Relaxed structures from a DFT study of the reaction Ga(CH3)3(g) → Ga(CH3)2* + CH3* (dissociative adsorption; Ga(CH3)2 goes to the Ge rest atom and CH3 to the Ge adatom) at an adatom and the nearest rest atom (bare Ge and bare Ge) on clean Ge(111)-2×2 with adatoms

They can include metastable forms and reference structures, such as a clean host or a free molecule. Learned potentials proposed many of the starting structures, and made any amorphous part.

A slab (C3GaGe99H21), relaxed in r2SCAN+rVV10 with the first 36 atoms held:
124
Lattice="13.8573 0 0 6.9286 12.0007 0 0 0 30" pbc="T T F"
H 0 0 6
H 6.929 0 6
H 3.464 2 6
H 10.393 2 6
H 6.929 4 6
H 13.857 4 6
H 3.464 6 6
H 10.393 6 6
H 6.929 8.001 6
H 13.857 8.001 6
H 10.393 10.001 6
H 17.322 10.001 6
Ge 0 0 7.54
Ge 6.929 0 7.54
Ge 3.464 2 7.54
Ge 10.393 2 7.54
Ge 6.929 4 7.54
Ge 13.857 4 7.54
Ge 3.464 6 7.54
Ge 10.393 6 7.54
Ge 6.929 8.001 7.54
Ge 13.857 8.001 7.54
Ge 10.393 10.001 7.54
Ge 17.322 10.001 7.54
Ge 2.309 0 8.357
Ge 9.238 0 8.357
Ge 5.774 2 8.357
Ge 12.703 2 8.357
Ge 2.309 4 8.357
Ge 9.238 4 8.357
Ge 5.774 6 8.357
Ge 12.703 6 8.357
Ge 9.238 8.001 8.357
Ge 16.167 8.001 8.357
Ge 5.774 10.001 8.357
Ge 12.703 10.001 8.357
Ge 2.305 0.008 10.808
Ge 5.774 2 10.76
Ge 12.709 2 10.807
Ge 2.305 3.993 10.808
Ge 9.235 4.009 10.808
Ge 5.783 6.002 10.808
Ge 12.703 6 10.76
Ge 9.235 7.995 10.807
Ge 16.164 8.007 10.807
Ge 5.774 10.001 10.761
Ge 12.712 10 10.808
Ge 16.163 11.994 10.808
Ge 4.631 0.019 11.596
Ge 8.062 2 11.596
Ge 4.631 3.98 11.595
Ge 11.56 4.02 11.599
Ge 14.99 6 11.599
Ge 4.632 8.02 11.599
Ge 11.561 7.979 11.598
Ge 8.061 10 11.598
Ge 18.489 11.98 11.598
Ge 15.01 2 11.666
Ge 8.086 6.003 11.666
Ge 15.014 9.998 11.666
Ge 4.658 0.07 14.047
Ge 8.001 2.002 14.046
Ge 4.66 3.929 14.045
Ge 14.926 6.002 14.05
Ge 11.592 7.925 14.05
Ge 7.997 10.002 14.049
Ge 18.52 11.926 14.05
Ge 15.006 2.002 14.139
Ge 11.589 4.074 14.051
Ge 8.087 6.007 14.139
Ge 4.661 8.075 14.05
Ge 15.015 9.997 14.14
Ge 10.395 1.997 14.482
Ge 3.464 6 14.481
Ge 10.391 9.996 14.481
Ge 0.005 0.008 15.006
Ge 3.451 2 14.987
Ge 6.936 4.013 14.987
Ge 13.861 3.994 15.007
Ge 10.386 6 15.008
Ge 6.933 7.995 15.006
Ge 13.863 8.008 15.007
Ge 17.314 10.001 15.007
Ge 13.863 11.99 14.987
Ge 10.399 2.022 16.874
Ge 17.31 6.026 16.872
Ge 10.387 10.014 16.873
Ge 6.87 0.109 17.481
Ge 3.581 2.011 17.482
Ge 6.865 3.907 17.481
Ge 13.769 4.152 17.512
Ge 10.562 6.015 17.512
Ge 13.771 7.86 17.511
Ge 6.846 8.156 17.508
Ge 17.491 10.008 17.511
Ge 20.694 11.863 17.51
Ge 9.304 0.101 18.034
Ge 12.597 2.007 18.04
Ge 9.3 3.922 18.043
Ge 16.214 4.11 18.035
Ge 5.661 6.017 18.034
Ge 16.216 7.921 18.045
Ge 9.291 8.101 18.035
Ge 12.59 9.998 18.038
Ge 9.282 11.912 18.041
Ge 5.774 2.005 18.582
Ge 12.702 6.007 18.77
Ge 19.632 10.005 18.768
Ge 10.386 2.004 19.477
Ge 3.468 6 19.476
Ge 10.393 10.011 19.476
H 7.759 0.327 21.129
H 3.319 1.129 21.119
H 3.322 2.899 21.129
H 7.763 3.684 21.134
H 6.231 4.57 21.115
H 13.155 11.444 21.134
Ga 5.77 2.007 21.213
C 6.749 0.31 21.547
C 3.809 2.011 21.541
C 6.748 3.706 21.541
H 6.845 0.152 22.626
H 3.621 2.006 22.619
H 6.831 3.874 22.619

A slab (C3GaGe99H21), relaxed in r2SCAN+rVV10 with the first 36 atoms held:
124
Lattice="13.8573 0 0 6.9286 12.0007 0 0 0 30" pbc="T T F"
H 0 0 6
H 6.929 0 6
H 3.464 2 6
H 10.393 2 6
H 6.929 4 6
H 13.857 4 6
H 3.464 6 6
H 10.393 6 6
H 6.929 8.001 6
H 13.857 8.001 6
H 10.393 10.001 6
H 17.322 10.001 6
Ge 0 0 7.54
Ge 6.929 0 7.54
Ge 3.464 2 7.54
Ge 10.393 2 7.54
Ge 6.929 4 7.54
Ge 13.857 4 7.54
Ge 3.464 6 7.54
Ge 10.393 6 7.54
Ge 6.929 8.001 7.54
Ge 13.857 8.001 7.54
Ge 10.393 10.001 7.54
Ge 17.322 10.001 7.54
Ge 2.309 0 8.357
Ge 9.238 0 8.357
Ge 5.774 2 8.357
Ge 12.703 2 8.357
Ge 2.309 4 8.357
Ge 9.238 4 8.357
Ge 5.774 6 8.357
Ge 12.703 6 8.357
Ge 9.238 8.001 8.357
Ge 16.167 8.001 8.357
Ge 5.774 10.001 8.357
Ge 12.703 10.001 8.357
Ge 2.304 0.008 10.807
Ge 5.774 2 10.76
Ge 12.71 2.001 10.807
Ge 2.306 3.993 10.808
Ge 9.233 4.009 10.807
Ge 5.783 6.001 10.807
Ge 12.702 6 10.76
Ge 9.233 7.993 10.807
Ge 16.162 8.009 10.807
Ge 5.773 10.001 10.76
Ge 12.71 10 10.808
Ge 16.162 11.994 10.807
Ge 4.631 0.019 11.595
Ge 8.06 2 11.596
Ge 4.632 3.98 11.597
Ge 11.559 4.02 11.596
Ge 14.989 6 11.595
Ge 4.63 8.02 11.595
Ge 11.559 7.979 11.597
Ge 8.06 10 11.594
Ge 18.488 11.98 11.596
Ge 15.011 2 11.667
Ge 8.083 6 11.671
Ge 15.012 10.002 11.668
Ge 4.66 0.074 14.046
Ge 7.999 2.002 14.046
Ge 4.664 3.926 14.048
Ge 11.587 4.073 14.047
Ge 14.926 6.002 14.046
Ge 11.589 7.924 14.048
Ge 4.661 8.074 14.045
Ge 7.997 10.001 14.045
Ge 18.518 11.927 14.047
Ge 15.009 2.002 14.142
Ge 8.082 6.003 14.146
Ge 15.011 10.005 14.142
Ge 10.393 1.997 14.483
Ge 3.466 5.998 14.473
Ge 10.393 9.997 14.473
Ge 0.004 0.006 14.999
Ge 3.453 2 14.996
Ge 6.936 4.006 15.006
Ge 13.859 3.995 15.001
Ge 10.384 5.997 15.006
Ge 6.931 7.996 15.004
Ge 13.862 8.01 14.996
Ge 17.313 9.999 14.999
Ge 13.86 11.996 15.002
Ge 10.38 2.026 16.872
Ge 17.31 6.017 16.864
Ge 10.387 10.021 16.863
Ge 6.833 0.155 17.507
Ge 3.62 2.012 17.495
Ge 6.84 3.863 17.509
Ge 13.771 4.162 17.505
Ge 10.557 6.01 17.509
Ge 13.769 7.871 17.495
Ge 6.841 8.153 17.507
Ge 17.487 10.005 17.499
Ge 20.7 11.859 17.5
Ge 9.283 0.09 18.01
Ge 12.603 2.008 18.009
Ge 16.216 4.102 18.027
Ge 5.663 6.008 18.021
Ge 16.214 7.918 18.031
Ge 9.288 8.102 18.02
Ge 12.591 10.009 18.028
Ge 9.287 11.919 18.031
Ge 9.287 3.916 18.062
Ge 5.755 2.009 18.754
Ge 12.705 6.021 18.755
Ge 19.627 10.008 18.762
Ge 10.436 1.929 19.471
Ge 17.322 6.006 19.458
Ge 10.388 10.002 19.458
H 7.44 5.379 20.392
H 8.989 6.258 20.41
C 8.367 5.537 20.945
H 7.477 2.024 21.183
H 11.83 4.534 21.21
Ga 9.322 3.853 21.348
C 8.226 2.309 21.924
C 11.205 4.013 21.937
H 8.103 5.985 21.91
H 8.818 1.43 22.183
H 11.669 3.056 22.18
H 7.688 2.629 22.823
H 11.192 4.62 22.849

A slab (C3GaGe99H21), relaxed in r2SCAN+rVV10 with the first 36 atoms held:
124
Lattice="13.8573 0 0 6.9286 12.0007 0 0 0 30" pbc="T T F"
H 0 0 6
H 6.929 0 6
H 3.464 2 6
H 10.393 2 6
H 6.929 4 6
H 13.857 4 6
H 3.464 6 6
H 10.393 6 6
H 6.929 8.001 6
H 13.857 8.001 6
H 10.393 10.001 6
H 17.322 10.001 6
Ge 0 0 7.54
Ge 6.929 0 7.54
Ge 3.464 2 7.54
Ge 10.393 2 7.54
Ge 6.929 4 7.54
Ge 13.857 4 7.54
Ge 3.464 6 7.54
Ge 10.393 6 7.54
Ge 6.929 8.001 7.54
Ge 13.857 8.001 7.54
Ge 10.393 10.001 7.54
Ge 17.322 10.001 7.54
Ge 2.309 0 8.357
Ge 9.238 0 8.357
Ge 5.774 2 8.357
Ge 12.703 2 8.357
Ge 2.309 4 8.357
Ge 9.238 4 8.357
Ge 5.774 6 8.357
Ge 12.703 6 8.357
Ge 9.238 8.001 8.357
Ge 16.167 8.001 8.357
Ge 5.774 10.001 8.357
Ge 12.703 10.001 8.357
Ge 2.304 0.008 10.806
Ge 5.788 1.997 10.764
Ge 12.703 1.998 10.804
Ge 2.307 3.99 10.809
Ge 9.236 4.002 10.806
Ge 5.783 5.999 10.802
Ge 12.69 5.982 10.766
Ge 9.228 8.002 10.809
Ge 16.161 8.01 10.802
Ge 12.713 10.001 10.8
Ge 19.622 10.013 10.766
Ge 16.169 11.999 10.811
Ge 4.632 0.017 11.589
Ge 8.07 2 11.62
Ge 4.638 3.976 11.592
Ge 11.55 4 11.625
Ge 14.987 6.002 11.579
Ge 4.632 8.016 11.581
Ge 11.561 7.983 11.576
Ge 8.052 10.009 11.605
Ge 18.487 11.99 11.627
Ge 15.004 1.997 11.657
Ge 8.086 5.998 11.651
Ge 15.013 10.003 11.658
Ge 4.665 0.062 14.04
Ge 4.671 3.934 14.047
Ge 14.925 6.007 14.024
Ge 11.595 7.935 14.019
Ge 4.662 8.072 14.027
Ge 8.04 1.999 14.073
Ge 14.986 1.997 14.127
Ge 11.568 4.032 14.077
Ge 8.093 6.009 14.116
Ge 7.986 10.023 14.065
Ge 15.018 9.998 14.126
Ge 18.505 11.955 14.081
Ge 17.319 6.003 14.458
Ge 10.388 9.996 14.469
Ge 10.391 1.987 14.702
Ge 3.438 1.996 14.937
Ge 6.957 4.014 14.983
Ge 13.864 4.007 14.97
Ge 10.399 6.011 14.952
Ge 6.933 7.989 14.975
Ge 13.86 8.011 14.982
Ge 17.321 9.987 14.976
Ge 13.865 11.989 14.981
Ge 13.845 0.023 15.056
Ge 17.299 5.973 16.855
Ge 10.33 9.993 16.866
Ge 10.326 1.883 17.099
Ge 3.484 1.983 17.418
Ge 13.753 4.149 17.448
Ge 10.572 6.021 17.423
Ge 6.943 3.992 17.48
Ge 13.754 7.837 17.484
Ge 6.832 8.146 17.472
Ge 17.46 9.953 17.454
Ge 13.854 11.974 17.471
Ge 20.645 11.902 17.584
Ge 16.183 4.098 18.023
Ge 5.628 6.026 18.038
Ge 16.199 7.886 17.997
Ge 9.267 8.064 17.997
Ge 12.541 9.95 18.033
Ge 9.368 3.976 18.113
Ge 9.247 11.872 18.066
Ge 5.775 1.989 18.234
Ge 12.583 2.085 18.166
Ge 16.206 11.928 18.276
Ge 12.682 5.981 18.72
Ge 19.592 9.959 18.729
Ge 17.285 6.011 19.461
Ge 10.379 9.951 19.471
Ge 10.613 2.518 19.766
C 5.63 2.14 20.188
H 4.984 2.99 20.411
H 5.196 1.234 20.611
H 6.613 2.307 20.623
Ga 9.693 0.332 20.752
H 19.166 11.831 21.09
H 14.112 11.958 21.289
H 18.171 10.47 21.612
C 18.236 11.56 21.587
C 8.054 0.291 21.853
H 7.822 1.256 22.306
H 18.267 11.926 22.617
H 15.167 11.579 22.66

A slab (C3GaGe99H21), relaxed in r2SCAN+rVV10 with the first 36 atoms held:
124
Lattice="13.8573 0 0 6.9286 12.0007 0 0 0 30" pbc="T T F"
H 0 0 6
H 6.929 0 6
H 3.464 2 6
H 10.393 2 6
H 6.929 4 6
H 13.857 4 6
H 3.464 6 6
H 10.393 6 6
H 6.929 8.001 6
H 13.857 8.001 6
H 10.393 10.001 6
H 17.322 10.001 6
Ge 0 0 7.54
Ge 6.929 0 7.54
Ge 3.464 2 7.54
Ge 10.393 2 7.54
Ge 6.929 4 7.54
Ge 13.857 4 7.54
Ge 3.464 6 7.54
Ge 10.393 6 7.54
Ge 6.929 8.001 7.54
Ge 13.857 8.001 7.54
Ge 10.393 10.001 7.54
Ge 17.322 10.001 7.54
Ge 2.309 0 8.357
Ge 9.238 0 8.357
Ge 5.774 2 8.357
Ge 12.703 2 8.357
Ge 2.309 4 8.357
Ge 9.238 4 8.357
Ge 5.774 6 8.357
Ge 12.703 6 8.357
Ge 9.238 8.001 8.357
Ge 16.167 8.001 8.357
Ge 5.774 10.001 8.357
Ge 12.703 10.001 8.357
Ge 2.304 0.008 10.806
Ge 5.787 1.998 10.764
Ge 12.703 1.998 10.804
Ge 2.307 3.991 10.809
Ge 9.236 4.002 10.806
Ge 5.783 5.999 10.802
Ge 12.69 5.983 10.766
Ge 9.228 8.002 10.809
Ge 16.161 8.01 10.802
Ge 12.713 10.001 10.8
Ge 19.623 10.014 10.766
Ge 16.168 11.999 10.811
Ge 4.632 0.018 11.588
Ge 8.07 2 11.619
Ge 4.638 3.976 11.593
Ge 11.55 4.001 11.624
Ge 14.987 6.002 11.58
Ge 4.632 8.017 11.581
Ge 11.56 7.983 11.576
Ge 8.053 10.009 11.606
Ge 18.487 11.99 11.626
Ge 15.004 1.997 11.657
Ge 8.085 5.998 11.651
Ge 15.013 10.004 11.658
Ge 4.665 0.064 14.039
Ge 4.671 3.935 14.048
Ge 14.926 6.007 14.025
Ge 11.595 7.934 14.019
Ge 4.662 8.073 14.027
Ge 8.04 1.999 14.072
Ge 14.986 1.998 14.126
Ge 11.568 4.033 14.076
Ge 8.093 6.009 14.116
Ge 7.987 10.023 14.067
Ge 15.017 9.999 14.126
Ge 18.505 11.955 14.081
Ge 17.32 6.005 14.459
Ge 10.391 9.997 14.47
Ge 10.39 1.988 14.699
Ge 3.438 1.996 14.937
Ge 6.957 4.015 14.982
Ge 13.864 4.007 14.97
Ge 10.398 6.011 14.953
Ge 6.933 7.989 14.975
Ge 13.86 8.011 14.982
Ge 17.32 9.987 14.975
Ge 13.864 11.99 14.982
Ge 13.845 0.023 15.055
Ge 17.292 5.969 16.855
Ge 10.322 9.989 16.866
Ge 10.323 1.882 17.095
Ge 3.481 1.98 17.417
Ge 13.75 4.148 17.448
Ge 10.57 6.019 17.425
Ge 6.94 3.992 17.479
Ge 13.751 7.837 17.484
Ge 6.829 8.145 17.472
Ge 17.459 9.95 17.453
Ge 13.851 11.974 17.474
Ge 20.641 11.9 17.582
Ge 16.18 4.095 18.025
Ge 5.625 6.026 18.036
Ge 16.196 7.885 17.997
Ge 9.264 8.06 18
Ge 12.536 9.95 18.032
Ge 9.366 3.972 18.114
Ge 9.243 11.87 18.066
Ge 5.771 1.991 18.236
Ge 12.579 2.084 18.16
Ge 16.206 11.926 18.273
Ge 12.681 5.981 18.72
Ge 19.591 9.958 18.729
Ge 17.283 6.011 19.461
Ge 10.373 9.948 19.473
Ge 10.612 2.509 19.765
C 5.618 2.152 20.188
H 4.995 3.022 20.402
H 5.154 1.262 20.611
H 6.603 2.293 20.631
Ga 9.69 0.327 20.75
H 19.157 11.817 21.122
H 7.164 0.013 21.267
H 18.151 10.442 21.579
C 18.218 11.531 21.592
C 8.045 0.295 21.842
H 7.847 1.25 22.33
H 15.132 11.548 22.622
H 18.228 11.862 22.635
